DFT results

Ag₂HPO₄ (P3₁12), nickel replacing silver (Ni_Ag) (5-fold site), site fraction 1/6 | HSE06 (remark: doubtful: it includes the strain energy of another functional's geometry) | substitutional energy -0.58 eV
ZnP₂ (Pna2₁), (1 0 0) face, 18.4-Å-thick slab | MACE-MPA-0 (machine-learned potential) | γ_surf 0.58 J m-2
Au₄Ag₅ (I4/mmm), (1 0 0) face, 8.6-Å-thick slab | PBEsol | calculated E_g 0.00 eV
orthorhombic CaVO₃, scandium replacing calcium (Sc_Ca), site fraction 1/8 | HSE12 (remark: doubtful: the cells may be in different spin or electronic states, so their differences needn't come from the stated change) | net spin magnetisation per cell 9 μB